## Hf3InZn2, (101) slab, approximately 12 Å in thickness, {301}-oriented in the parent tetragonal frame, aluminum in place of the outermost zinc
DFT (PBEsol) results
workfunction: 4.1 eV

## (010)-oriented RuV2 surface (Cmcm), film 12.6 angstroms in thickness
DFT-LDA results
workfunction: 4.9 eV

## (11-20)-oriented AlOZr6 surface (R-3), film 4.2 angstroms in thickness
DFT (PBEsol) results
workfunction: 3.5 eV

## (110)-oriented O3TiV surface (P21/m), film 9.8 angstroms in thickness
DFT (PBEsol) results
workfunction: 3.2 eV

## (100)-oriented PtZnZr4 surface (C2/m), film 5.4 angstroms in thickness
DFT (r2SCAN) results
workfunction: 3.7 eV

## (11-20)-oriented ScSe2Y surface (R3m), film 9.6 angstroms in thickness
BEEF-vdW results
workfunction: 3.5 eV

## NpOI (P4/nmm), sheet, 3 layers
rVV10 results
remark: doubtful
workfunction: 4.0 eV

## (0001)-oriented Mo3Nb2 surface (R-3m), film 9.2 angstroms in thickness
rMS-RPBEl results
workfunction: 3.7 eV